Calculated properties

[LAK with a full core hole on r²SCAN geometries] amorphous In-Ga-Zn oxide (In:Ga:Zn = 2:1:1), O atom (neighbours Ga at 2.01 Å (which has 5 O), In at 2.07 Å (5 O), In at 2.08 Å (6 O), Zn at 2.18 Å (5 O)), defect-free, quenched sample 2, rearranged to a lower form, 1 eV broadening, energy scale calibrated to ZnO's measured peak (remark: such values missed their lab check; a learned potential made the glass): O K-edge XANES onset energy at σ = 0.25 Mb = 532.22 eV, center of gravity of the O K-edge absorption from 528 to 548 eV = 538.60 eV, energy position of peak 1 of 3 in the O K-edge X-ray absorption near-edge structure = 534.5 eV, energy position of oxygen K-edge XANES peak 2 of 3 = 538.7 eV, hν at O K-edge XAS peak 3 of 3 = 541.8 eV
[r²SCAN+rVV10] H-covered Si(001)-2×1, reaction Si3H8(g) + H* → Si2H5* + SiH4(g) (exchange with a surface group; the molecule's Si atom gives one of its own H atoms to the leaving group, and takes the surface's) at a surface Ge atom next to Ge, periodic surface cell, 2.36 nm²: Si-Ge bond length of the newly formed bond in the product = 2.39 angstrom, Si-H bond length of the newly formed bond in the product = 1.49 angstrom
[ωB97X-D3(BJ)] gaseous Co(SiH3)(CO)2, name: dicarbonyl(silyl)cobalt (remark: a ground state's spin is unsure): zero-point vibrational energy = 1.069 eV
[DFT-PBEsol] Ge(100)-(2×1), with one H on each dimer atom, band of the rock of CH3 bonded to C (mixed with the skeletal bend at N bonded to two C and Hf; skeletal bend at Hf bonded to Ge and three N; the 4th highest in wavenumber of 4 such; 2 modes per cell) at the reacting site after the step Ge-H* + Hf(NEtMe)4 → Ge-Hf(NEtMe)3* + HNEtMe, 1.3 nm² cell (remark: not checked against measurements; the product may have lower forms): per-cell infrared absorption intensity for light polarized normal to the surface = 1.5 km/mol
[DFT-r2SCAN] tetragonal Y2CoGa8 (P4/mmm, #123), relaxed using the r2SCAN functional: resistivity–mean free path product for transport along a, constant-λ approximation = 11.3 ×10⁻¹⁶ Ω m², ρλ along the c axis at constant λ = 31.6 ×10⁻¹⁶ Ω m², ρλ (constant λ, from direction-averaged σ) = 14.4 ×10⁻¹⁶ Ω m²
[B2GP-PLYP-D3(BJ)//ωB97X-D3(BJ)] gaseous HfClBr3, name: tribromochlorohafnium (remark: not checked against measurements): ionisation energy (vertical) = 10.75 eV, adiabatic ionisation energy = 10.49 eV, vertical electron affinity = 0.65 eV, electron affinity (adiabatic) = 1.17 eV, vertical detachment energy of the anion = 2.12 eV
[optB88-vdW//r²SCAN+rVV10] W (110), bare, reaction WOCl4 → WOCl3* + Cl* at a full inhibitor layer of butanethiol (bound by BuSH → C4H9* + S* + ½ H2; 2.7 per nm²), less one molecule per cell,, simulation cell cross-section 1.48 nm² (remark: not checked against measurements; an unconfirmed saddle): E_TS relative to the separated reactants = -3.53 eV, activation energy from the adsorbed state = 0.03 eV
[r²SCAN ΔSCF on r²SCAN+rVV10 geometries] bare amorphous Al2O3, Cl atom (in Cl3Ti; bonded to Ti; Cl-Ti 2.17 Å) of reacted TiCl4 (split into Cl3Ti (on Al and O) and Cl (on Al)), coverage 0.90 per nm² (remark: its lab check passed, but had no case like this; one small patch, and a learned potential made the glass; other products may be lower): Cl 2p3/2 binding energy (referenced to the vacuum level of the adsorbate-free surface, calibrated to one measured line) = 205.29 eV
[ωB97M-V/SMD//B3LYP-D4] cleavage of the Si–N bond by aqueous HF2⁻ in the Si(OH)3-NHCH3 cluster model of SiCN, with 3 extra explicit water molecules and 1 M etchant, via an associative route (remark: this method missed its lab check): complexation free energy at 25 °C (reactant complex minus separated reactants) = -0.2 kJ/mol, ΔG of TS1 for Si-F bond formation at 25 °C with respect to the separate reactants = 21.8 kJ/mol, ΔG(separated reactants → intermediate adduct) at 25 °C = -35.8 kJ/mol, ΔG‡(TS2) with respect to the separated reactants for Si–N bond scission at 25 °C = -24.0 kJ/mol, ΔG of the product complex vs. separated reactants (25 °C) = -52.6 kJ/mol
[DFT (LDA)] monolayer of In2Se3 based on the α-In2Se3 structure, in a form with sixfold metals and the middle anion centred (AbCaB), on its own relaxed lattice (remark: not checked against measurements): relative energy with respect to the polar structure = 9.45 meV per 5-atom cell
[r²SCAN+rVV10] short-circuited Ru/wz-AlN/Ru heterostructure with all layers (0001)-oriented, 10 cation planes thick, hcp Ru strained to fit the film, abrupt single-domain model (remark: not checked against measurements): zero-field P_z of the mid-film structure (layered hexagonal reference) = 135.5 μC/cm², out-of-plane strain ε_33 at the film's midplane (reference: bulk at the same in-plane lattice) = 0.1 %, average out-of-plane polar displacement of cations relative to anions in the bulk = 0.59 angstrom
[optB88-vdW//rev-vdW-DF2] atomic Si adsorbed on Si-terminated CoSi2(111) precovered with 16.1 Si per nm², cell cross-section 1.49 nm^2 (remark: the same calculation in rev-vdW-DF2 missed its lab check on clean surfaces; the clean surface's cell may differ in width): shift in adsorption energy vs. the clean surface (positive if weaker) = 0.46 eV
[LAK ΔSCF on r²SCAN geometries] orthorhombic Hf0.5Zr0.5O2 between W(001) electrodes, W atom (bonded to 13 W at 2.65 to 3.29 Å and 1 Hf at 3.47 Å; 1.4 Å into the electrode from the electrode's outer plane that the polarization points towards) in a stack (remark: atoms' shifts narrowly missed their lab check; one small model of the interface): W 4f7/2 binding energy relative to the Fermi level, calibrated to one measured line = 31.05 eV, W 4f binding energy shift relative to the average peak position in the electrode interior = 0.04 eV
[HSE06//r²SCAN+rVV10] hydroxyl-terminated monoclinic-phase HfO2(-111) carrying 2.3 singly coordinated and 2.3 bridging OH groups per nm², after 4.6 OH groups per nm² were each replaced by one F, 1.31 nm^2 surface supercell: highest occupied energy level of the slab with respect to vacuum = -8.07 eV, conduction band minimum of the slab relative to vacuum = -2.08 eV
[r²SCAN+rVV10] Sr-doped rocksalt ZnO with 25% of the cation sites substituted, 0 GPa, Zn36Sr12O48 quasirandom supercell, single configuration (remark: not checked against measurements): lattice constant a = 4.540 angstrom
[B2GP-PLYP-D3(BJ)//ωB97X-D3(BJ)] gas-phase dissociative ionization e⁻ + ZrCl(OEt) → ZrCl + OEt⁺ (rearranged) + 2 e⁻ (remark: not checked against measurements; a ground state's spin is unsure): 0 K thermochemical threshold energy = 11.69 eV
[DFT-r2SCAN] MnP-type nickel monosilicide (Pnma, #62), antimony replacing silicon (remark: not checked against measurements): algebraically smallest eigenvalue of P_ij, the elastic dipole tensor (positive if the crystal expands) = 10.2 eV, P_2, elastic dipole tensor eigenvalue with P_1 ≤ P_2 ≤ P_3 (positive for expansion) = 13.0 eV, highest principal component of the elastic dipole tensor, P_max (positive for expansion of the host) = 13.1 eV
[binary-encounter-Bethe (BEB) theory on Hartree-Fock orbitals with an ωB97M-V threshold] gaseous SnH3(OMe), name: trihydrido(methoxo)tin (remark: not checked against measurements): total electron-impact ionization cross section at 70 eV = 9.24 Å², total electron-impact ionization cross section at 100 eV = 8.93 Å², total electron-impact ionization cross section at 200 eV = 7.02 Å², total electron-impact ionization cross section at 500 eV = 4.08 Å², total electron-impact ionization cross section at 1000 eV = 2.46 Å²
[PBE0-D3(BJ)/SMD//B3LYP-D4] the aqueous cleavage of the Sn-O bond of Sn(CH3)(OH)2-OSn(OH)2CH3 (a cluster model of a tin-oxo resist) by OH⁻, 3 further explicit waters, etchant at 1 mol/L, hydrolysis (remark: this method missed its lab check; no saddle was found, so a constrained structure stands in for it; includes the metal's uptake of water; the metal may hold too few waters; forms with a further bridge, which can be much lower, were left out): G(TS) − ΣG(isolated reactants) for Sn–O bond cleavage at 25 °C = -18.0 kJ/mol
[scalar-relativistic LDA] He + Re system (two neutral atoms in free space), lowest state found, impact parameter b = 0, vs. E_cm (remark: not checked against measurements; lacks spin-orbit coupling, which matters here): turning-point distance for a collision energy of 1 eV = 1.827 angstrom, turning-point distance for a collision energy of 3 eV = 1.418 angstrom, turning-point distance for a collision energy of 10 eV = 1.133 angstrom, turning-point distance for a collision energy of 30 eV = 0.904 angstrom, turning-point distance for a collision energy of 100 eV = 0.664 angstrom
[DFT-r2SCAN] magnesium monoxide (MgO), indium replacing magnesium, charge state +1: on-site IFC of In (isotropic) = 23.0 eV/Å²
[r²SCAN+rVV10] Zn grown pseudomorphically on Os(0001), 2 ML film: electronic work function (EWF) = 4.61 eV, minimum interatomic distance between the first monolayer and substrate Os = 2.69 angstrom, atoms-in-molecules (AIM) charge per atom of the first layer = 0.14 e, abs(m_s) per atom in the topmost layer, Hirshfeld partitioning = 0.00 μB
[DFT-PBEsol] B2 nickel monoaluminide, manganese replacing aluminum (remark: not checked against measurements): trace of the relaxation volume tensor = -0.2 Å^3, site-projected magnetic moment at the solute, μ_solute = 3.2 μB, defect-induced change in total magnetic moment = 4.0 μB, dE_f/dε for biaxial strain in the (001) plane, tension positive = 1 meV/%, formation energy change per unit tensile strain under [100] uniaxial stress = 0 meV/%
[r²SCAN+rVV10//rev-vdW-DF2] reaction Ru(acac)2(CO)2(g) + 1/3 Si3H8(g) → RuSi(s) + 2 CH3CHO(g) + 2 C2H4(g) + 4 CO(g) + 1/3 H2(g), acac: acetylacetonate (remark: this method missed its lab check, putting depositions too far uphill): reaction energy (electronic) = 5.49 eV, free energy change of the reaction at 200 °C, 1 bar of each gas = -0.18 eV, free energy change of the reaction at 300 °C, 1 bar of each gas = -1.26 eV, free energy change of the reaction at 400 °C, 1 bar of each gas = -2.32 eV
[DFT-HSE06] 3C-carborundum, iron replacing carbon, q = +2, 2 unpaired spins, Fe relaxed into an interstitial-vacancy-like geometry (remark: from a small supercell, whose images affect the defect strongly): interatomic distance from Fe to each of its 3 nearest Si among the neighbours of Fe and of its original site = 2.15 angstrom, Fe–Si bond-stretching force constant k (3 closest Si among the neighbours of Fe and of its original site) = 12.5 eV/Å², interatomic distance from Fe to each of its 3 nearest C among the neighbours of Fe and of its original site = 2.29 angstrom, Fe–C bond-stretching force constant k (3 closest C among the neighbours of Fe and of its original site) = 2.3 eV/Å², Fe–Si distance (4th nearest Si among the neighbors of Fe and of its original site) = 2.80 angstrom, k_stretch(Fe–Si) for the 4th closest Si to Fe among those adjacent to it or to its initial site = -0.8 eV/Å²
[r²SCAN+rVV10] In-substituted wurtzite GaN (25% cation-site substitution), 0 GPa, Ga36In12N48 quasirandom supercell, single configuration: density = 6.441 g/cc, effective polar phonon frequency (⊥ c) = 527 cm⁻¹, effective polar optical phonon frequency parallel to the c axis = 502 cm⁻¹
[B2GP-PLYP-D3(BJ)//ωB97X-D3(BJ)] gaseous SiF4(PMe3), name: tetrafluoro(trimethylphosphine)silicon (remark: not checked against measurements): ionisation energy (vertical) = 9.96 eV, adiabatic IE to a weakly bound cationic complex of fragments = 7.73 eV
[DFT-r2SCAN] a-Ga-Zn-O (Ga:Zn = 5:1) containing an H_i defect, q = -1, O–H group with O–Ga = 1.96, 2.04 Å and H···O = 1.94 Å to the next O (remark: a learned potential made the glass; this method's wavenumbers just missed their lab check): harmonic O-H stretching frequency = 3676 cm⁻¹, O–H distance = 0.966 angstrom, net Bader charge of H = 0.58 e
[DFT-HSE06] β-gallium sesquioxide (C2/m, #12), tin replacing gallium next to a gallium-site vacancy, in the most stable geometry along its diffusion pathway (remark: depends on the cell's size; not checked against measurements): P_min (q = -2, E_F at VBM), lowest principal value of the elastic dipole tensor P_ij (P > 0 for expansion) = -1.1 eV, intermediate principal value of the force dipole tensor (elastic dipole, positive for dilation of the crystal) in the -2 charge state, E_F at the valence band top = 9.3 eV, P_max(q = -2, E_F = E_VBM), largest eigenvalue of the elastic dipole tensor (positive = expansion) = 17.4 eV
[HISS] H2O impurity (one molecule, intact or as two OH) in amorphous InGaZnO4 from a 3 K/ps quench, at a site beside a void where it rests at charge 0 as two hydroxyls, with O bonded to Zn at 1.94 Å, Zn at 2.10 Å, In at 2.24 Å, and O bonded to Zn at 2.13 Å, In at 2.23 Å, In at 2.26 Å (remark: a learned potential made the glass; not checked against measurements, and a related check on crystals missed; one site in one model): energy of two hydroxyls relative to the intact molecule = -0.67 eV
[DFT-r2SCAN] CuAu-I ordered InGaAs2 (P-4m2), C on As's site, In and Ga in alternate (001) planes (the real alloy is mostly random), charge -1, C2v symmetry, local vibrational mode: the highest of 3: harmonic wavenumber = 553 cm⁻¹, harmonic wavenumber for a supercell of 64 lattice sites with single-k-point sampling = 563 cm⁻¹, harmonic vibrational wavenumber after ¹²C → ¹³C isotopic substitution of the defect's C = 533 cm⁻¹
[rev-vdW-DF2//r²SCAN+rVV10] SrTiO3(001) (tetragonal phase, TiO2 termination, no adsorbates), etch step *TiF + HF(g) → *TiF-F + H (on 1 O) (HF splitting its H-F bond; once the site has reacted with 1 HF), 1.21 nm^2 surface supercell (remark: not checked against measurements): reactant adsorption energy before reaction (negative means binding) = -0.88 eV